First-principles data

La4SnI5 in C2/m; r2SCAN+rVV10; magnetic moment 0.00 Bohr magnetons per atom
La8Sc7SbO24 in P-1; DFT-HSE06; magnetic moment 0.00 Bohr magnetons per atom
Al1 Cu4 In3 Se8 in P1, No. 1; DFT-r2SCAN; bulk modulus K 64 GPa
Nb5 W4 in P-3m1, No. 164; DFT-r2SCAN; magnetic moment 0.00 Bohr magnetons per atom